Formula  Symmetry  System  Theory  Remark  Result
IrKS2  R-3m  (11-20)-oriented surface, film thickness 7.4 Å  PBEsol  -  valence band maximum below the vacuum level 3.7 eV
Ir2Sc3Zn  P4/mmm  (1 0 1)-oriented surface, film thickness 9.1 Å  v2-sregTM  -  E_vac − EF 3.7 eV
In4GaP3As2  Imm2  (100) surface, 6.2 Å film  HSEsol  -  theoretical energy band gap 1.1 eV
CdMgO4Zn2  P-42m  neutral Zn vacancy, 32 atoms per supercell  HSE06  -  theoretical largest eigenvalue gap in the neighborhood of the Fermi level 1.660 eV; net spin magnetisation per cell 2 μ_B; maximum atom-resolved spin moment 0.410 μ_B
BaB2SnO6  R-3  V substituting for Sn, 1 in 4  AM05  -  theoretical largest eigenvalue gap in the neighborhood of the Fermi level 2.043 eV; theoretical E_LUMO − E_HOMO 0.059 eV
NbPd6Zn  P4/mmm  -  r2SCAN-L  -  DOS within ~0.4 eV of EF 0.500 states/eV per atom
Al7Cu4NiO16  P2/m  dopants far apart  r²SCAN  doubtful: the cells may differ in a second way, such as a distortion that only some of them made, so their differences needn't come from the stated change  pair association energy (negative favors association) 0.595 eV
TiPt4  Imma  (001) surface, 14.0 Å film  r²SCAN  -  E_vac − EF 4.9 eV
HgMg2S4Zn  I-42m  -  OFR2  -  hole effective mass mh* harmonically averaged over directions 0.471 m₀
Ti2IrCo2PtAl2  P-4m2  -  N12  -  atomic volume 13 Å³ per atom
AsClNbO5Rb  P4/nmm  (1 0 0)-oriented surface, film thickness 10.0 Å  r²SCAN  -  E_vac − E_CBM 4.2 eV
Ga3In3Se8  R-3m  Cl at the Se position (next to 2 Ga and 2 In), substituted fraction x = 1/16  PBEsol  -  DOS within ~0.4 eV of EF 0.308 states/eV per atom